Formula & Case & Theory & Length of the new Ga-Ge bond in the product [Å] & Length of the new C-Ge bond in the product [Å] \\
\hline
bare Ge(100) with asymmetric dimers in a p(2×2) arrangement & reaction GaMe3 → GaMe2* + Me* (dissociative adsorption), 1.28 nm² cell & r2SCAN+rVV10 & 2.43 & 1.97 \\